Computed values

## WSeS (tungsten sulfide selenide) (space group C2/m), two-dimensional crystal, 3 ML
DFT (LDA) results
electron affinity: 4.11 eV

## InGaSb2 (space group Cm), (010) surface, 5.7 Å film
DFT-PBEsol results
mean nearest-neighbour distance: 2.904 Å
z_max − z_min of the slab's atomic positions: 3.557 Å
closest atom–atom distance: 2.864 Å

## Zn2PBr (space group R3m)
PBE+D3(BJ) results
unit-cell parameter a: 3.984 Å
lattice parameter c: 20.31 Å
volumetric mass density: 4.313 g/cm³
mean nearest-neighbour distance: 2.361 Å
average interlayer spacing: 6.770 Å

## PbI2 (plumbous iodide) (space group Cmce), two-dimensional crystal, layer number N = 1
HSE06@PBE results
ionization potential: 6.80 eV